cubic BN, Be on the B site complexed with a N vacancy, charge +1, spin 1/2, about C3v symmetry, nucleus: B with 4 N at 1.55 to 1.60 Å, 2.4 Å from the atom with the most spin, mean of 6 alike / DFT-HSE06 / boron-11 quadrupole coupling constant (QCC) 0.62 MHz / EFG asymmetry parameter η 0.27 / Voronoi atomic spin population ρ 0.006 electrons / site-projected net spin of s character (PAW sphere) 0.001 electrons / p-orbital spin population in the atom's PAW sphere 0.004 electrons